Ru at the Σ9 (114)[1-10] symmetric tilt grain boundary in bcc W, most stable interstitial site, one solute atom per 0.85 nm²; r²SCAN (remark: this method missed its lab check); solute segregation energy, referenced to a substitutional site in bulk W (negative values favour segregation) -0.72 eV